crystal  space group  system  functional  result
ZrHfBa2O6  P4/mmm  -  LAK  effective mass of electrons 0.54 m_0
Sn2Hf  P6_222  (0001)-plane biaxial strain: -1.2%  r2SCAN+SOC  atomic volume 22 Å^3/atom
ordered Ta0.5Nb0.5C  R-3m  (0001)-plane biaxial strain: -1.5%  GGA-PBE  min. optical phonon freq. at Γ (imag. as negative) 99.33 cm-1
PbCdCs2Br6  Fm-3m  +2% equibiaxial strain in (001), other strain components zero  GGA-PBEsol  avg. NN distance rNN 3.039 angstrom; shortest Br nearest-neighbour distance 2.723 angstrom; d_max from Br to its first coordination shell 2.987 angstrom